Relaxed structures from a DFT study of interstitial O near the interface of amorphous HfO2 on amorphous SiO2

They can include metastable forms and reference structures, such as a clean host or a free molecule. Learned potentials proposed many of the starting structures, and made any amorphous part.

A periodic cell (Hf40O151Si35), relaxed in r2SCAN:
226
Lattice="11 0 0 0 11 0 0 0 24.3671" pbc="T T T"
O 6.986 3.695 0.082
Hf 8.018 7.363 0.143
Si 7.937 2.373 0.187
Hf 3.294 10.786 0.21
O 1.168 3.26 0.574
O 0.751 8.753 0.57
O 6.97 1.266 0.944
Hf 4.304 7.626 0.89
O 9.267 2.801 1.06
Hf 10.567 4.628 1.142
O 6.221 8.031 1.222
O 1.62 0.274 1.259
O 8.998 8.713 1.416
Hf 10.791 10.428 1.399
O 8.701 5.825 1.47
Hf 7.226 10.088 1.487
O 3.959 0.911 1.865
O 3.423 9.295 1.874
O 8.965 0.15 1.991
Hf 2.194 2.101 2.074
O 0.64 5.867 2.282
O 4.144 3.396 2.526
O 3.433 6.726 2.47
Hf 5.63 1.97 2.696
O 0.129 1.368 2.889
O 5.802 10.805 2.934
O 7.353 3.028 2.975
O 0.184 9.146 3.009
Hf 9.216 1.889 3.108
O 9.801 4.127 3.22
Hf 7.89 4.985 3.202
Hf 1.617 7.643 3.22
O 7.521 9.166 3.328
O 1.48 3.44 3.416
Hf 9.314 8.307 3.432
Hf 3.704 10.464 3.502
O 5.976 5.533 3.617
Hf 4.017 5.113 3.663
O 2.515 1.007 3.921
Hf 0.388 4.981 4.329
O 8.341 6.679 4.319
O 8.171 0.612 4.389
O 10.917 7.108 4.408
O 2.749 8.765 4.467
O 5.368 1.697 4.642
O 2.192 5.984 4.582
Hf 6.647 10.145 4.864
Hf 1.119 1.975 5.025
O 10.003 2.331 5.163
O 4.653 10.213 5.24
O 3.914 3.902 5.319
O 9.285 9.106 5.342
O 7.629 4.44 5.431
O 6.14 8.205 5.455
O 4.48 6.318 5.556
Hf 6.551 6.249 5.708
O 0.29 0.175 5.764
O 1.306 3.881 5.819
O 10.185 5.294 6.024
Hf 9.202 0.333 6.107
Hf 4.127 8.396 6.138
Hf 9.865 7.311 6.228
Hf 4.479 2.224 6.353
Hf 9.066 3.622 6.548
O 2.452 1.644 6.624
Hf 2.791 5.175 6.569
O 7.287 10.667 6.716
O 8.072 6.827 7.043
O 0.483 8.078 7.13
O 8.391 1.84 7.172
Hf 0.805 10.109 7.343
O 2.756 9.714 7.427
O 3.224 7.026 7.476
O 4.884 0.593 7.577
O 5.942 2.906 7.61
O 9.785 10.369 7.849
O 3.448 3.706 7.943
O 5.099 8.791 7.892
O 0.039 3.06 7.977
O 1.275 5.558 7.965
O 5.883 5.798 8.028
Hf 6.779 0.999 8.252
O 8.835 4.294 8.44
Hf 1.863 2.271 8.495
O 0.88 0.523 8.796
Hf 1.722 7.46 8.773
Hf 7.83 6.065 8.932
Hf 4.054 10.348 8.991
Hf 10.854 4.679 9.147
O 9.841 6.555 9.196
Hf 5.119 4.021 9.277
Hf 4.962 7.383 9.312
O 3.323 1.276 9.566
O 0.479 8.987 9.586
O 6.132 10.469 9.608
O 8.45 1.166 9.681
O 3.245 8.475 9.702
O 7.001 7.654 9.759
Hf 10.112 10.89 9.828
O 3.912 5.774 9.927
O 5.972 2.234 10.087
O 1.4 3.561 10.22
O 6.893 4.663 10.178
O 1.132 6.3 10.424
Hf 7.958 2.939 10.611
O 9.137 9.306 10.71
O 9.836 3.791 10.845
Hf 10.468 7.679 10.878
Hf 7.115 9.373 10.996
O 3.951 3.629 11.061
O 10.751 1.011 11.31
O 5.223 8.331 11.283
O 3.936 10.56 11.314
Hf 4.126 1.662 11.473
Hf 2.639 5.149 11.49
Hf 0.293 2.796 11.795
O 8.983 6.628 11.807
Si 4.28 9.268 12.226
O 7.363 10.912 12.181
O 2.303 1.841 12.468
O 7.828 2.474 12.469
O 0.444 7.714 12.57
O 1.115 4.493 12.814
O 5.424 1.56 12.933
O 3.607 5.928 13.02
O 7.33 8.198 12.971
O 3.094 8.513 13.023
Si 6.997 1.202 13.072
Si 8.425 6.99 13.259
O 1.651 10.381 13.263
O 5.294 9.722 13.443
O 0.396 2.578 13.938
Si 1.691 1.588 13.969
O 7.685 5.805 14.068
Si 0.116 7.379 14.114
O 0.858 0.189 14.209
Si 6.279 8.674 14.173
Si 2.235 9.191 14.233
O 9.613 4.145 14.291
O 9.518 7.651 14.259
Si 0.27 4.316 14.423
Si 4.402 6.073 14.412
O 5.461 7.33 14.508
O 7.453 0.94 14.604
O 5.078 4.612 14.649
O 0.461 5.932 14.65
O 2.825 1.907 15.029
O 1.059 8.389 14.958
Si 8.392 4.787 15.132
O 7.208 9.393 15.286
O 3.183 9.748 15.395
Si 7.801 10.868 15.743
O 7.236 3.828 15.785
O 3.522 6.348 15.771
O 0.675 3.93 15.983
Si 5.624 3.897 16.004
O 9.372 10.97 16.168
O 4.993 2.427 16.296
O 9.059 5.579 16.371
Si 3.455 1.978 16.527
O 0.44 1.445 16.932
Si 3.421 10.014 16.965
O 7.08 0.235 17.135
Si 0.965 2.982 17.235
O 4.971 9.799 17.248
O 3.211 0.577 17.269
O 5.05 4.786 17.253
Si 4.184 6.166 17.251
Si 10.099 0.672 17.449
O 2.582 3.013 17.409
O 5.288 7.292 17.596
O 2.545 9.034 17.888
Si 8.966 5.751 17.962
Si 6.203 10.317 18.109
O 9.225 1.825 18.211
O 7.643 6.529 18.337
O 3.035 6.423 18.369
O 10.24 6.587 18.485
O 0.26 3.423 18.633
O 6.96 8.991 18.641
O 10.388 10.566 18.603
O 8.808 4.34 18.714
Si 6.439 7.464 18.712
Si 2.63 7.872 19.02
Si 9.732 3.093 19.094
O 5.855 0.207 19.405
O 1.212 7.737 19.722
Si 10.687 7.273 19.871
Si 9.835 10.212 20.093
O 5.927 7.049 20.193
O 3.696 8.359 20.159
O 9.826 8.603 20.233
O 8.34 10.775 20.33
Si 6.91 0.474 20.599
O 9.584 2.835 20.697
O 7.095 2.061 20.763
O 10.511 6.19 21.074
Si 4.697 7.526 21.132
O 10.796 10.913 21.199
Si 8.245 2.814 21.615
O 3.846 6.278 21.706
O 7.716 4.294 21.986
O 6.257 10.897 21.95
O 5.344 8.452 22.315
Si 0.355 0.349 22.644
O 0.925 1.885 22.596
Si 10.647 6.584 22.647
O 1.002 7.531 22.632
O 5.134 4.236 22.687
O 2.525 4.125 22.782
Si 3.807 5.15 22.885
O 1.666 10.306 22.944
O 8.431 2.016 23.033
Si 6.102 9.714 23.007
O 9.384 7.432 23.126
Si 6.63 4.63 23.153
Si 1.919 2.805 23.507
O 6.741 6.161 23.57
Si 1.542 8.713 23.556
O 10.761 5.338 23.688
O 7.482 9.347 23.774
O 10.394 0.061 23.882
O 3.141 8.656 23.853
O 3.067 1.801 24.065
O 3.869 5.943 24.284
O 5.25 10.281 24.285

A periodic cell (Hf40O151Si35, charge +1, net moment 1 μB), relaxed in r2SCAN:
226
Lattice="11 0 0 0 11 0 0 0 24.3671" pbc="T T T"
O 7.028 3.72 0.09
Hf 8.029 7.39 0.143
Si 7.98 2.399 0.194
Hf 3.297 10.78 0.254
O 0.785 8.723 0.542
O 1.199 3.305 0.618
O 7.026 1.276 0.941
Hf 4.331 7.614 0.932
O 9.296 2.838 1.088
Hf 10.572 4.651 1.147
O 6.241 8.037 1.246
O 1.613 0.275 1.307
Hf 10.802 10.367 1.335
O 9.047 8.749 1.395
O 8.713 5.871 1.504
Hf 7.264 10.121 1.486
O 3.972 0.901 1.907
O 3.405 9.277 1.928
O 9.036 0.17 1.992
Hf 2.219 2.118 2.105
O 0.647 5.878 2.313
O 4.144 3.385 2.545
O 3.446 6.722 2.52
Hf 5.644 1.975 2.745
O 0.197 1.548 2.92
O 5.846 10.816 2.948
O 7.374 3.027 2.997
O 0.205 9.138 2.991
Hf 9.25 1.916 3.098
O 9.813 4.152 3.235
Hf 7.881 4.993 3.21
Hf 1.657 7.669 3.248
O 7.558 9.148 3.301
Hf 9.344 8.28 3.399
Hf 3.735 10.477 3.52
O 1.595 3.513 3.558
Hf 3.98 5.081 3.708
O 5.962 5.495 3.658
O 2.531 1.004 3.945
Hf 0.363 5.044 4.318
O 8.365 6.663 4.343
O 8.172 0.616 4.364
O 10.929 7.134 4.42
O 2.686 8.812 4.549
O 2.187 5.997 4.644
O 5.294 1.716 4.664
Hf 6.702 10.086 4.859
Hf 1.115 1.957 5.015
O 9.998 2.345 5.184
O 4.719 10.144 5.21
O 9.286 9.091 5.313
O 3.821 3.888 5.357
O 7.641 4.423 5.445
O 0.242 0.146 5.483
O 6.196 8.154 5.461
O 4.489 6.278 5.609
Hf 6.556 6.203 5.733
O 1.255 3.895 5.892
O 10.192 5.301 6.016
Hf 9.202 0.368 6.06
Hf 4.174 8.356 6.148
Hf 9.821 7.306 6.222
Hf 4.397 2.211 6.406
O 2.384 1.632 6.645
Hf 9.08 3.627 6.57
Hf 2.822 5.196 6.674
O 7.341 10.645 6.711
Hf 0.951 9.995 6.901
O 8.075 6.772 7.08
O 0.479 8.027 7.132
O 8.409 1.838 7.185
O 2.86 9.636 7.264
O 4.91 0.545 7.517
O 5.923 2.877 7.622
O 3.251 7.017 7.55
O 9.932 10.313 7.693
O 0.106 3.145 7.814
O 5.14 8.762 7.895
O 3.428 3.696 7.969
O 1.259 5.587 7.999
O 5.867 5.769 8.069
Hf 6.788 0.97 8.244
O 1.133 0.175 8.446
O 8.875 4.258 8.482
Hf 1.725 2.089 8.68
Hf 1.693 7.474 8.822
Hf 4.026 10.344 8.924
Hf 7.814 6.026 8.979
Hf 10.871 4.7 9.211
Hf 5.124 4 9.253
O 9.816 6.523 9.269
Hf 4.945 7.39 9.334
O 3.386 1.291 9.497
O 6.1 10.46 9.591
Hf 10.291 10.774 9.576
O 8.498 1.089 9.668
O 3.22 8.52 9.675
O 0.462 8.952 9.67
O 6.989 7.618 9.802
O 3.868 5.793 9.956
O 5.987 2.185 10.076
O 0.274 1.425 10.21
O 1.435 3.677 10.242
O 6.908 4.603 10.179
O 1.096 6.316 10.486
Hf 8.008 2.881 10.579
O 9.139 9.361 10.653
O 9.857 3.736 10.878
Hf 10.404 7.701 10.928
O 4.005 3.625 11.031
Hf 7.122 9.396 10.979
O 5.175 8.354 11.278
O 3.897 10.592 11.266
Hf 4.263 1.661 11.388
Hf 2.635 5.096 11.42
Hf 0.29 2.646 11.815
O 8.963 6.663 11.916
Si 4.211 9.303 12.193
O 7.306 10.915 12.175
O 2.353 1.845 12.302
O 7.832 2.459 12.446
O 0.374 7.907 12.595
O 10.653 0.967 12.774
O 5.423 1.586 12.957
O 1.005 4.27 12.982
O 3.469 5.906 13.014
O 7.279 8.245 12.998
O 2.968 8.646 12.999
Si 6.995 1.21 13.079
Si 8.395 7.077 13.35
O 5.208 9.756 13.422
Si 1.944 1.351 13.794
O 0.3 1.78 13.847
O 2.053 10.802 13.984
Si 0.073 7.618 14.143
O 7.708 5.88 14.183
Si 6.162 8.686 14.159
O 9.63 4.158 14.255
O 9.472 7.805 14.331
Si 0.221 4.572 14.419
Si 4.321 6.052 14.372
O 5.364 7.315 14.401
Si 2.368 9.284 14.377
O 7.446 0.929 14.602
O 5.065 4.622 14.594
O 0.446 6.141 14.642
O 2.754 2.188 14.869
O 1.017 8.634 14.959
Si 8.394 4.763 15.148
O 7.03 9.393 15.327
O 3.45 9.266 15.573
O 7.212 3.81 15.747
O 3.463 6.302 15.743
O 0.682 3.833 15.776
Si 7.65 10.86 15.775
Si 5.593 3.919 15.961
O 4.923 2.462 16.246
O 9.197 10.902 16.28
Si 3.378 2.006 16.365
O 9.14 5.44 16.411
O 3.076 0.505 16.838
O 0.291 1.431 16.866
Si 3.364 9.94 17.042
O 6.816 0.301 17.08
Si 0.875 2.947 17.113
O 5.061 4.835 17.21
Si 4.189 6.218 17.2
O 2.481 2.925 17.352
Si 9.993 0.66 17.481
O 5.289 7.381 17.452
O 4.746 9.879 17.794
Si 8.918 5.734 17.979
O 2.348 9.089 17.962
O 7.591 6.565 18.184
Si 6.166 10.401 18.233
O 9.14 1.821 18.26
O 3.076 6.491 18.346
O 0.144 3.498 18.455
O 10.17 6.581 18.523
Si 6.427 7.545 18.595
O 7.012 9.058 18.566
O 10.364 10.585 18.634
O 8.698 4.359 18.788
Si 2.582 7.891 19.042
Si 9.68 3.124 19.074
O 5.982 0.293 19.543
O 1.198 7.619 19.76
Si 10.656 7.248 19.901
O 5.893 7.137 20.075
Si 9.888 10.219 20.142
O 3.628 8.39 20.193
O 9.858 8.612 20.275
O 8.42 10.792 20.488
Si 7.019 0.55 20.73
O 9.684 2.896 20.693
O 7.209 2.138 20.825
O 10.465 6.175 21.11
Si 4.711 7.581 21.092
O 10.926 10.916 21.182
Si 8.369 2.893 21.649
O 3.929 6.313 21.729
O 7.823 4.364 22.029
O 6.323 0.027 22.083
O 5.391 8.54 22.238
Si 0.433 0.36 22.64
O 0.988 1.902 22.635
O 1.039 7.525 22.611
O 5.199 4.251 22.675
Si 10.664 6.601 22.661
O 2.59 4.142 22.817
Si 3.877 5.17 22.892
Si 6.114 9.76 23.027
O 1.739 10.312 22.974
O 8.55 2.081 23.061
Si 6.686 4.658 23.157
O 9.427 7.472 23.163
Si 1.598 8.694 23.54
Si 1.963 2.837 23.553
O 6.763 6.192 23.573
O 10.779 5.357 23.706
O 10.434 0.046 23.842
O 7.489 9.364 23.799
O 3.187 8.636 23.88
O 3.08 1.823 24.161
O 3.935 5.94 24.309
O 5.25 10.273 24.325

A periodic cell (Hf40O151Si35, charge +1, net moment 1 μB), relaxed in r2SCAN:
226
Lattice="11 0 0 0 11 0 0 0 24.3671" pbc="T T T"
O 7.028 3.72 0.09
Hf 8.029 7.39 0.143
Si 7.98 2.399 0.194
Hf 3.297 10.78 0.253
O 0.784 8.725 0.541
O 1.2 3.305 0.617
O 7.025 1.276 0.94
Hf 4.331 7.614 0.932
O 9.296 2.838 1.088
Hf 10.572 4.651 1.147
O 6.241 8.036 1.246
O 1.613 0.275 1.306
Hf 10.801 10.368 1.335
O 9.046 8.749 1.395
O 8.713 5.871 1.504
Hf 7.264 10.121 1.485
O 3.972 0.9 1.906
O 3.403 9.277 1.928
O 9.035 0.17 1.991
Hf 2.218 2.117 2.104
O 0.647 5.878 2.313
O 4.144 3.385 2.545
O 3.446 6.721 2.52
Hf 5.643 1.974 2.744
O 0.197 1.546 2.919
O 5.846 10.816 2.947
O 7.374 3.026 2.997
O 0.204 9.137 2.99
Hf 9.25 1.915 3.098
O 9.813 4.152 3.235
Hf 7.881 4.992 3.209
Hf 1.656 7.669 3.248
O 7.557 9.147 3.3
Hf 9.344 8.279 3.398
Hf 3.735 10.477 3.52
O 1.594 3.512 3.557
Hf 3.979 5.081 3.708
O 5.962 5.495 3.658
O 2.53 1.004 3.945
Hf 0.363 5.044 4.318
O 8.364 6.663 4.343
O 8.171 0.615 4.363
O 10.929 7.134 4.42
O 2.187 5.997 4.644
O 2.684 8.812 4.55
O 5.293 1.715 4.663
Hf 6.702 10.085 4.857
Hf 1.115 1.957 5.014
O 9.998 2.345 5.183
O 4.719 10.143 5.21
O 9.285 9.09 5.312
O 3.821 3.887 5.357
O 7.641 4.423 5.444
O 0.241 0.146 5.482
O 6.196 8.153 5.461
O 4.489 6.277 5.609
Hf 6.555 6.202 5.732
O 1.254 3.894 5.893
O 10.191 5.301 6.016
Hf 9.201 0.367 6.059
Hf 4.173 8.355 6.148
Hf 9.82 7.306 6.221
Hf 4.397 2.21 6.406
O 2.383 1.631 6.644
Hf 9.08 3.626 6.569
Hf 2.821 5.194 6.674
O 7.34 10.644 6.71
Hf 0.95 9.993 6.899
O 8.074 6.771 7.08
O 0.478 8.025 7.132
O 8.409 1.837 7.184
O 2.859 9.635 7.264
O 4.91 0.544 7.517
O 3.249 7.016 7.549
O 5.922 2.876 7.622
O 9.93 10.31 7.692
O 0.105 3.144 7.813
O 5.139 8.76 7.895
O 3.428 3.695 7.968
O 1.258 5.586 8
O 5.865 5.767 8.069
Hf 6.788 0.969 8.243
O 1.129 0.175 8.443
O 8.874 4.256 8.482
Hf 1.724 2.088 8.679
Hf 1.692 7.473 8.822
Hf 4.026 10.342 8.924
Hf 7.813 6.024 8.978
Hf 10.869 4.699 9.211
Hf 5.123 3.999 9.252
O 9.814 6.522 9.271
Hf 4.944 7.388 9.335
O 3.384 1.289 9.496
O 6.1 10.458 9.591
Hf 10.29 10.773 9.574
O 8.497 1.087 9.666
O 3.22 8.518 9.675
O 0.461 8.951 9.669
O 6.988 7.616 9.803
O 3.866 5.791 9.955
O 5.986 2.183 10.075
O 0.274 1.423 10.209
O 1.434 3.675 10.241
O 6.907 4.602 10.178
O 1.095 6.316 10.487
Hf 8.007 2.879 10.579
O 9.137 9.359 10.652
O 9.856 3.734 10.878
Hf 10.404 7.701 10.929
O 4.004 3.624 11.03
Hf 7.122 9.395 10.979
O 5.175 8.352 11.278
O 3.896 10.591 11.266
Hf 4.262 1.659 11.387
Hf 2.634 5.094 11.419
Hf 0.289 2.644 11.814
O 8.966 6.663 11.921
Si 4.211 9.302 12.193
O 7.307 10.915 12.175
O 2.352 1.844 12.302
O 7.831 2.458 12.446
O 0.373 7.915 12.595
O 10.651 0.966 12.775
O 5.421 1.585 12.956
O 1.004 4.27 12.979
O 3.469 5.905 13.012
O 7.28 8.245 12.999
O 2.969 8.645 13.001
Si 6.993 1.209 13.078
Si 8.397 7.079 13.354
O 5.208 9.757 13.421
Si 1.943 1.35 13.794
O 0.299 1.779 13.847
O 2.052 10.801 13.983
Si 0.074 7.621 14.143
O 7.71 5.883 14.189
Si 6.162 8.686 14.159
O 9.629 4.157 14.253
O 9.473 7.81 14.334
Si 0.219 4.573 14.416
Si 4.32 6.051 14.371
O 5.363 7.315 14.4
Si 2.369 9.284 14.378
O 7.443 0.929 14.602
O 5.064 4.622 14.592
O 0.444 6.141 14.637
O 2.753 2.187 14.87
O 1.02 8.632 14.961
Si 8.394 4.763 15.15
O 7.029 9.393 15.328
O 3.452 9.271 15.573
O 7.211 3.81 15.747
O 3.46 6.303 15.74
O 0.682 3.836 15.773
Si 7.648 10.86 15.776
Si 5.592 3.92 15.961
O 4.921 2.464 16.247
O 9.194 10.905 16.28
Si 3.376 2.008 16.366
O 9.145 5.433 16.414
O 3.073 0.507 16.842
O 0.288 1.435 16.865
Si 3.362 9.942 17.044
O 6.813 0.301 17.079
Si 0.872 2.95 17.112
O 5.059 4.838 17.208
Si 4.185 6.219 17.198
O 2.478 2.928 17.351
Si 9.99 0.664 17.481
O 5.282 7.385 17.452
O 4.742 9.882 17.799
Si 8.914 5.736 17.979
O 2.346 9.088 17.961
O 7.584 6.564 18.17
Si 6.164 10.402 18.234
O 9.137 1.826 18.26
O 3.071 6.489 18.343
O 0.141 3.503 18.452
O 10.162 6.588 18.523
Si 6.423 7.545 18.591
O 7.01 9.058 18.565
O 10.363 10.589 18.634
O 8.695 4.364 18.794
Si 2.58 7.89 19.04
Si 9.678 3.128 19.074
O 5.983 0.295 19.543
O 1.196 7.618 19.759
Si 10.654 7.251 19.902
O 5.893 7.135 20.072
Si 9.888 10.223 20.143
O 3.628 8.387 20.189
O 9.859 8.616 20.278
O 8.42 10.795 20.489
Si 7.019 0.552 20.731
O 9.685 2.897 20.693
O 7.208 2.141 20.826
O 10.463 6.177 21.11
Si 4.712 7.581 21.09
O 10.926 10.921 21.181
Si 8.37 2.895 21.649
O 3.93 6.313 21.728
O 7.825 4.365 22.03
O 6.323 0.029 22.084
O 5.392 8.541 22.234
Si 0.433 0.362 22.64
O 0.988 1.903 22.635
O 1.039 7.525 22.61
O 5.2 4.251 22.674
Si 10.664 6.602 22.661
O 2.591 4.142 22.817
Si 3.877 5.171 22.892
Si 6.114 9.76 23.026
O 1.739 10.313 22.973
O 8.551 2.082 23.061
Si 6.686 4.658 23.157
O 9.427 7.473 23.163
Si 1.598 8.694 23.539
Si 1.964 2.838 23.553
O 6.763 6.193 23.573
O 10.779 5.357 23.705
O 10.434 0.047 23.841
O 7.488 9.363 23.798
O 3.187 8.636 23.879
O 3.081 1.824 24.16
O 3.936 5.941 24.308
O 5.25 10.272 24.325

A periodic cell (Hf40O151Si35, charge +1, net moment 1 μB), relaxed in r2SCAN:
226
Lattice="11 0 0 0 11 0 0 0 24.3671" pbc="T T T"
O 7.017 3.715 0.107
Si 7.979 2.398 0.207
Hf 8.043 7.374 0.152
Hf 3.314 10.773 0.207
O 1.21 3.276 0.558
O 0.809 8.738 0.572
O 7.006 1.275 0.935
Hf 4.349 7.622 0.886
O 9.303 2.821 1.089
Hf 10.615 4.622 1.15
O 6.261 8.04 1.246
O 1.643 0.28 1.267
O 9.041 8.733 1.404
Hf 10.82 10.411 1.372
O 8.737 5.838 1.469
Hf 7.257 10.093 1.476
O 3.991 0.902 1.852
O 3.425 9.283 1.866
O 9.012 0.163 1.974
Hf 2.244 2.118 2.048
O 0.668 5.886 2.28
O 4.173 3.387 2.5
O 3.458 6.723 2.459
Hf 5.661 1.964 2.671
O 0.172 1.415 2.915
O 5.825 10.8 2.917
O 7.379 3.027 2.966
O 0.208 9.152 3.001
Hf 9.244 1.895 3.098
O 9.825 4.143 3.231
Hf 7.911 4.981 3.168
Hf 1.639 7.649 3.185
O 7.557 9.172 3.312
O 1.531 3.482 3.389
Hf 9.343 8.303 3.41
Hf 3.719 10.466 3.48
Hf 4.023 5.101 3.637
O 5.989 5.526 3.59
O 2.559 1.03 3.905
Hf 0.405 5 4.323
O 8.347 6.678 4.304
O 8.179 0.612 4.363
O 10.929 7.111 4.399
O 2.757 8.766 4.456
O 5.402 1.693 4.621
O 2.212 5.992 4.577
Hf 6.66 10.143 4.834
Hf 1.126 1.985 4.963
O 10.006 2.329 5.157
O 4.666 10.209 5.215
O 3.921 3.898 5.301
O 9.306 9.104 5.319
O 7.632 4.434 5.414
O 6.146 8.206 5.414
O 4.5 6.308 5.541
Hf 6.566 6.255 5.637
O 0.301 0.175 5.691
O 1.308 3.877 5.809
O 10.193 5.295 6.025
Hf 9.217 0.339 6.064
Hf 4.13 8.382 6.093
Hf 9.857 7.31 6.208
Hf 4.489 2.209 6.307
Hf 9.065 3.622 6.523
Hf 2.796 5.174 6.543
O 2.462 1.636 6.582
O 7.31 10.648 6.691
O 8.058 6.812 7.025
O 0.487 8.056 7.116
O 8.4 1.831 7.15
Hf 0.827 10.096 7.245
O 2.773 9.705 7.361
O 4.904 0.576 7.528
O 3.212 7.026 7.451
O 5.953 2.89 7.584
O 9.808 10.331 7.781
O 3.452 3.704 7.918
O 5.109 8.776 7.86
O 0.04 3.049 7.989
O 1.286 5.54 7.983
O 5.851 5.776 8.049
Hf 6.795 0.96 8.206
Hf 1.864 2.26 8.426
O 8.833 4.276 8.429
O 0.897 0.493 8.704
Hf 1.708 7.447 8.76
Hf 7.815 6.043 8.901
Hf 4.038 10.337 8.924
Hf 10.847 4.671 9.141
Hf 5.146 4.011 9.195
O 9.814 6.53 9.208
Hf 4.96 7.39 9.277
O 3.328 1.267 9.48
O 0.459 8.968 9.572
O 6.115 10.453 9.583
O 8.454 1.132 9.651
O 3.228 8.476 9.662
Hf 10.12 10.83 9.742
O 6.987 7.621 9.764
O 3.868 5.788 9.905
O 5.966 2.195 10.055
O 1.42 3.585 10.235
O 6.901 4.624 10.154
O 1.104 6.279 10.456
Hf 7.969 2.909 10.575
O 9.101 9.288 10.662
O 9.849 3.737 10.83
Hf 10.434 7.683 10.864
O 3.99 3.616 10.973
Hf 7.088 9.364 10.981
O 10.833 0.927 11.205
Hf 4.236 1.654 11.321
O 5.183 8.325 11.254
O 3.894 10.565 11.252
Hf 2.676 5.11 11.352
Hf 0.295 2.715 11.747
O 9.02 6.64 11.903
O 7.34 10.914 12.147
Si 4.223 9.275 12.172
O 2.308 1.867 12.33
O 7.806 2.465 12.44
O 0.416 7.893 12.533
O 5.396 1.552 12.897
Si 6.971 1.195 13.046
O 3.48 5.849 12.984
O 7.309 8.226 12.978
O 3.029 8.554 13.005
O 0.964 4.123 13.114
Si 8.445 7.076 13.327
O 5.241 9.727 13.389
O 10.479 1.803 13.626
Si 2.117 1.309 13.824
O 2.495 10.795 13.956
Si 0.129 7.638 14.087
Si 6.187 8.654 14.137
O 0.438 1.12 14.232
O 7.727 5.915 14.19
O 9.619 4.195 14.323
Si 4.327 6.025 14.347
O 9.527 7.819 14.291
O 5.373 7.286 14.361
Si 2.493 9.245 14.382
Si 0.211 4.584 14.502
O 7.398 0.918 14.578
O 5.07 4.602 14.603
O 0.5 6.162 14.623
O 2.802 2.256 14.891
O 1.052 8.717 14.865
Si 8.382 4.814 15.191
O 7.044 9.371 15.307
O 3.493 9.164 15.646
O 3.458 6.301 15.707
O 7.21 3.86 15.8
Si 7.614 10.859 15.761
O 0.654 3.844 15.863
Si 5.589 3.942 15.996
O 4.94 2.48 16.307
O 9.152 10.948 16.292
Si 3.398 2.016 16.395
O 9.142 5.502 16.434
O 3.093 0.486 16.768
O 0.278 1.427 16.942
O 6.733 0.286 17.036
Si 3.355 9.93 17.07
Si 0.871 2.936 17.185
O 5.031 4.87 17.22
Si 4.173 6.261 17.175
O 2.481 2.892 17.4
O 5.291 7.412 17.408
Si 9.953 0.667 17.515
O 4.691 9.892 17.903
Si 8.911 5.761 18.005
O 2.293 9.132 17.985
O 7.577 6.581 18.195
Si 6.139 10.419 18.242
O 9.115 1.837 18.297
O 3.058 6.551 18.311
O 0.149 3.494 18.523
O 10.165 6.603 18.543
Si 6.41 7.569 18.575
O 7.001 9.081 18.554
O 10.302 10.563 18.643
O 8.699 4.376 18.798
Si 9.668 3.138 19.111
Si 2.554 7.926 19.053
O 5.999 0.348 19.527
O 1.183 7.632 19.783
Si 10.646 7.251 19.931
O 5.858 7.154 20.04
O 3.603 8.409 20.204
Si 9.856 10.208 20.165
O 9.829 8.602 20.308
O 8.398 10.793 20.518
Si 7.007 0.571 20.745
O 9.671 2.912 20.724
O 7.196 2.157 20.852
O 10.47 6.157 21.118
Si 4.694 7.585 21.081
O 10.905 10.905 21.185
Si 8.358 2.906 21.678
O 3.925 6.301 21.694
O 6.289 0.021 22.074
O 7.823 4.379 22.062
O 5.401 8.521 22.227
Si 0.424 0.348 22.64
O 0.987 1.885 22.591
O 1.029 7.514 22.632
O 5.198 4.249 22.672
Si 10.667 6.575 22.673
O 2.588 4.131 22.764
Si 3.868 5.165 22.865
Si 6.129 9.741 23.014
O 1.726 10.298 22.959
O 8.54 2.075 23.074
Si 6.673 4.662 23.181
O 9.423 7.443 23.159
Si 1.973 2.819 23.496
O 6.734 6.195 23.605
Si 1.591 8.69 23.55
O 10.792 5.327 23.703
O 3.191 8.631 23.836
O 7.508 9.351 23.774
O 10.442 0.049 23.858
O 3.103 1.81 24.087
O 3.912 5.943 24.275
O 5.269 10.239 24.319
